Simulation summary

DFT-r2SCAN predicts that CeTh2O6 (space group P-3m1) has an E_above_hull of 7 meV/atom, a crystal binding energy relative to isolated atoms of 7.68 eV/atom, a theoretical density of 9.07 g/cm³ and a DFT+SOC formation energy of -4.029 eV/atom.